gamma-CuBr [F-43m], on the r2SCAN structure by G0W0@PBE => calculated energy gap 2.27 eV; vs experiment: band gap = 3.1 eV (zincblende)
ScAu6Zn8 [R-3] by r²SCAN => absolute value of eQV_zz/h at the gold nucleus 186 MHz, highest ν_NQR(Au) 96.6 MHz
trigonal GeO₂(101̄0) with a marcasite-type CuSe₂(010) overlayer by r2SCAN+rVV10 with HSE06 band edges (remark: this method failed a lab check: a barrier's change between two metals on one substrate) => Schottky barrier Φ_n 1.66 eV, Schottky barrier Φ_p 3.77 eV
chalcopyrite silver thiogallate [I4̄2d], on the r2SCAN structure by r2SCAN with independent particles and G0W0's gap, at long wavelengths => optical anisotropy Δn 0.0531; vs experiment: size of the birefringence = 0.054 (at 10600 nm)
C20H22F6S2Sb [P-1] by r2SCAN+rVV10 => nearest-neighbour C–H distance 1.08 Å, NN C–C separation 1.38 Å, nearest-neighbour C–S distance 1.70 Å, nearest-neighbour Sb–F distance 1.89 Å
Na₃FeO₃ [P2₁/c] by r2SCAN + SOC => magnetocrystalline anisotropy constant 0.011 MJ/m³, magnetocrystalline anisotropy energy 0.0066 meV per magnetic atom
Fe₆NiIr [Cmmm] by r²SCAN => absolute value of eQV_zz/h at the iridium nucleus 232 MHz, highest ν_NQR(Ir) 118 MHz
L21 Ru₂HfSn by MS2 => atomic volume 16.2 Å³/atom